formula  space group  case  method  remark  result
TaB$_2$  P6/mmm, #191  Al$_\text{i}$ diffusion  r2SCAN meta-GGA  not checked against measurements; the ideal crystal is unstable in this method  migration barrier within the (001) plane 3.28 eV; upper bound on the migration barrier for three-dimensional diffusion 4.41 eV; dissolution energy of Al at the rate-limiting saddle point (reference: bulk aluminum) 11.40 eV; ΔE (true interstitial − most stable form, on a host atom's site) 2.94 eV; activation energy for migration as a true interstitial, with no stop on a host atom's site 1.07 eV
zincblende ZnO with 33.3% Mg cation substitution  -  zero pressure, one Zn$_{32}$Mg$_{16}$O$_{48}$ SQS  r²SCAN+rVV10  -  effective coordination number of Zn 4.0; mean bond length of zinc atoms 1.970 Å; effective coordination number of Mg 4.0; mean bond length of magnesium atoms 1.959 Å; effective coordination number of O 4.0; mean bond length of oxygen atoms 1.967 Å